DFT results

According to r²SCAN+D3(BJ), the (010) surface of zinc orthosilicate (Zn2SiO4) (Pbam) (9.4-Å-thick slab) has an ionization potential (IP) of 5.8 eV. At the PBE level, the (100) surface of LaScAl2O6 (Imm2) (10.7-Å-thick slab) (remark: doubtful: the cells may differ in a second way, such as a distortion that only some of them made, so their differences needn't come from the stated change) shows an ionization potential (IP) of 5.5 eV. At the r²SCAN+rVV10 level, a two-dimensional (2D) nanosheet of Sn2PtS3Se3 (Cm) (2 monolayers) (remark: doubtful) shows an ionization potential (IP) of 5.9 eV. At the r2SCAN level, the (110) surface of chalcopyrite MgSnAs2 (4.3-Å-thick slab) shows an ionization potential (IP) of 5.7 eV.